Calculated properties

Formula; System; Theory; Remark; Result
amorphous In-Ga-Zn oxide (In:Ga:Zn = 3:1:2); "O atom (bonded to 3 In and 1 Ga; 3.34 Å from the defect) at an O vacancy holding two H (charge +2; as one H on metal and a hydroxyl; the missing O was bonded to 2 In, 1 Ga and 1 Zn; nearest metals In at 2.0 Å, In at 2.2 Å, Ga at 2.2 Å, Zn at 2.9 Å and Ga at 3.4 Å)"; r2SCAN; "not checked against measurements; a learned potential made the glass; without the cell's charged background, about 0.2 eV higher per unit of positive charge; with the core hole its sign may differ"; "initial-state O 1s binding-energy shift (relative to its element's mean in the defect-free film) 0.43 eV; initial-state O 1s binding-energy shift (relative to the same atom without the defect) -0.03 eV"
amorphous InGaZnO4 of low density (5.53 g/cm³); "O atom (bonded to 1 In and 2 Ga; 4.00 Å from the defect) at interstitial H (charge +1; as a hydroxyl; nearest metals Zn at 2.5 Å, Ga at 2.5 Å, Zn at 2.5 Å, Ga at 2.7 Å and Zn at 3.0 Å)"; r2SCAN; "not checked against measurements; a learned potential made the glass; without the cell's charged background, about 0.2 eV higher per unit of positive charge; with the core hole its sign may differ"; "initial-state O 1s binding-energy shift (relative to its element's mean in the defect-free film) 0.36 eV; initial-state O 1s binding-energy shift (relative to the same atom without the defect) 0.38 eV"
amorphous oxide with a metal composition of In:Ga:Zn = 2:1:3; "O atom (bonded to 3 In and 1 Zn; 2.99 Å from the defect) at interstitial H (charge -1; as a hydroxyl; nearest metals Zn at 2.5 Å, Zn at 2.6 Å, In at 2.7 Å, In at 2.9 Å and Zn at 2.9 Å)"; r2SCAN; "not checked against measurements; a learned potential made the glass; it may ionize in a larger cell; metals trap two of the electrons, and in HSE06 such forms are almost never as stable as charge +1; without the cell's charged background, about 0.2 eV higher per unit of positive charge; with the core hole its sign may differ"; "initial-state O 1s binding-energy shift (relative to its element's mean in the defect-free film) 0.10 eV; initial-state O 1s binding-energy shift (relative to the same atom without the defect) -0.28 eV"
amorphous In-Ga oxide (In:Ga = 1:1); "O atom (bonded to 1 In and 2 Ga; to 2 In and 2 Ga without the defect; 2.31 Å from the defect) at an O vacancy holding one H (charge +1; as H on metal; the missing O was bonded to 1 In and 2 Ga; nearest metals Ga at 1.8 Å, In at 2.0 Å, Ga at 2.7 Å, Ga at 3.0 Å and In at 3.2 Å)"; r2SCAN; "not checked against measurements; a learned potential made the glass; without the cell's charged background, about 0.2 eV higher per unit of positive charge; with the core hole its sign may differ"; "initial-state O 1s binding-energy shift (relative to its element's mean in the defect-free film) 0.18 eV; initial-state O 1s binding-energy shift (relative to the same atom without the defect) 0.04 eV"
amorphous oxide with a metal composition of In:Ga:Zn = 1:2:1; "O atom (of a hydroxyl; neighbours Ga at 1.86 Å (which has 5 O), In at 2.14 Å (6 O), In at 2.61 Å (4 O); H at 1.006 Å; 1.01 Å from the defect) at interstitial H (charge -1; as a hydroxyl; nearest metals Ga at 2.3 Å, In at 2.4 Å, Ga at 2.6 Å, Zn at 2.6 Å and In at 2.6 Å)"; r2SCAN; "not checked against measurements; a learned potential made the glass; metals trap two of the electrons, and in HSE06 such forms are almost never as stable as charge +1; includes a lasting rearrangement of the glass; without the cell's charged background, about 0.2 eV higher per unit of positive charge; with the core hole its sign may differ"; "initial-state O 1s binding-energy shift (relative to its element's mean in the defect-free film) 0.50 eV; initial-state O 1s binding-energy shift (relative to the same atom without the defect) 0.88 eV"
amorphous In-Ga-Zn oxide (In:Ga:Zn = 2:1:1); "O atom (bonded to 3 In and 1 Ga; 2.45 Å from the defect) at an O vacancy (charge 0; the missing O was bonded to 3 In; nearest metals In at 1.7 Å, In at 1.9 Å, In at 2.3 Å, In at 3.1 Å and Ga at 3.3 Å)"; r2SCAN; "not checked against measurements; a learned potential made the glass; with the core hole its sign may differ"; "initial-state O 1s binding-energy shift (relative to its element's mean in the defect-free film) -0.10 eV; initial-state O 1s binding-energy shift (relative to the same atom without the defect) 0.20 eV"
amorphous oxide with a metal composition of In:Ga:Zn = 4:2:3; "O atom (bonded to 2 In and 2 Zn; 3.43 Å from the defect) at interstitial H (charge -1; as H on metal; nearest metals In at 1.8 Å, Zn at 2.3 Å, In at 2.8 Å, Zn at 3.0 Å and Zn at 3.1 Å)"; r2SCAN; "not checked against measurements; a learned potential made the glass; usually not the lowest form at this charge; without the cell's charged background, about 0.2 eV higher per unit of positive charge; with the core hole its sign may differ"; "initial-state O 1s binding-energy shift (relative to its element's mean in the defect-free film) -0.72 eV; initial-state O 1s binding-energy shift (relative to the same atom without the defect) -0.04 eV"
amorphous GaZnO_x (Ga/Zn = 5/1); "O atom (bonded to 2 Ga and 1 Zn; 2.64 Å from the defect) at interstitial H (charge -1; as H on metal; nearest metals Zn at 1.7 Å, Ga at 1.7 Å, Zn at 3.1 Å, Ga at 3.2 Å and Zn at 3.2 Å)"; r2SCAN; "not checked against measurements; a learned potential made the glass; usually not the lowest form at this charge; includes a lasting rearrangement of the glass; without the cell's charged background, about 0.2 eV higher per unit of positive charge; with the core hole its sign may differ"; "initial-state O 1s binding-energy shift (relative to its element's mean in the defect-free film) -0.07 eV; initial-state O 1s binding-energy shift (relative to the same atom without the defect) 0.00 eV"
amorphous oxide with a metal composition of In:Ga:Zn = 1:1:2; "O atom (bonded to 1 In and 3 Zn; 3.92 Å from the defect) at interstitial H (charge -1; as a hydroxyl; nearest metals Zn at 2.4 Å, Zn at 2.5 Å, Zn at 2.6 Å, In at 2.8 Å and Zn at 3.1 Å)"; r2SCAN; "not checked against measurements; a learned potential made the glass; it may ionize in a larger cell; metals trap two of the electrons, and in HSE06 such forms are almost never as stable as charge +1; without the cell's charged background, about 0.2 eV higher per unit of positive charge; with the core hole its sign may differ"; "initial-state O 1s binding-energy shift (relative to its element's mean in the defect-free film) 0.04 eV; initial-state O 1s binding-energy shift (relative to the same atom without the defect) -0.06 eV"
amorphous oxide with a metal composition of In:Ga:Zn = 1:1:4; "O atom (bonded to 2 In, 1 Ga and 1 Zn; 3.18 Å from the defect) at an O vacancy (charge 0; the missing O was bonded to 1 Ga and 3 Zn; nearest metals Zn at 1.5 Å, Ga at 1.6 Å, Zn at 2.2 Å, Zn at 2.6 Å and Zn at 2.8 Å)"; r2SCAN; "not checked against measurements; a learned potential made the glass; includes a lasting rearrangement of the glass; with the core hole its sign may differ"; "initial-state O 1s binding-energy shift (relative to its element's mean in the defect-free film) 0.18 eV; initial-state O 1s binding-energy shift (relative to the same atom without the defect) -0.42 eV"
amorphous In2O3 (a-In2O3); O atom (neighbours In at 2.06 Å (which has 5 O), In at 2.07 Å (6 O), In at 2.12 Å (6 O)), defect-free, melt-quenched sample 4; r2SCAN; "not checked against measurements; a learned potential made the glass"; initial-state O 1s binding-energy shift (relative to its element's mean in the defect-free film) -0.53 eV
amorphous oxide with a metal composition of In:Ga:Zn = 2:1:2; "O atom (bonded to 3 In; 3.11 Å from the defect) at an O vacancy (charge 0; the missing O was bonded to 3 In and 1 Ga; nearest metals Ga at 1.6 Å, In at 1.9 Å, In at 2.4 Å, In at 2.4 Å and Ga at 3.5 Å)"; r2SCAN; "not checked against measurements; a learned potential made the glass; with the core hole its sign may differ"; "initial-state O 1s binding-energy shift (relative to its element's mean in the defect-free film) -0.33 eV; initial-state O 1s binding-energy shift (relative to the same atom without the defect) -0.18 eV"
amorphous oxide with a metal composition of In:Ga:Zn = 5:1:3; "O atom (bonded to 3 In and 1 Zn; 2.75 Å from the defect) at an O vacancy holding two H (charge +2; as one H on metal and a hydroxyl; the missing O was bonded to 2 In and 1 Zn; nearest metals In at 2.0 Å, In at 2.1 Å, Zn at 2.3 Å, In at 3.2 Å and Zn at 3.3 Å)"; r2SCAN; "not checked against measurements; a learned potential made the glass; without the cell's charged background, about 0.2 eV higher per unit of positive charge; with the core hole its sign may differ"; "initial-state O 1s binding-energy shift (relative to its element's mean in the defect-free film) 0.05 eV; initial-state O 1s binding-energy shift (relative to the same atom without the defect) -0.05 eV"
amorphous oxide with a metal composition of In:Ga:Zn = 4:1:1; "O atom (bonded to 3 In and 1 Ga; 3.89 Å from the defect) at interstitial H (charge -1; as a hydroxyl; nearest metals Zn at 2.3 Å, In at 2.5 Å, In at 2.6 Å, In at 2.6 Å and In at 2.8 Å)"; r2SCAN; "not checked against measurements; a learned potential made the glass; it may ionize in a larger cell; metals trap two of the electrons, and in HSE06 such forms are almost never as stable as charge +1; without the cell's charged background, about 0.2 eV higher per unit of positive charge; with the core hole its sign may differ"; "initial-state O 1s binding-energy shift (relative to its element's mean in the defect-free film) 0.25 eV; initial-state O 1s binding-energy shift (relative to the same atom without the defect) -0.40 eV"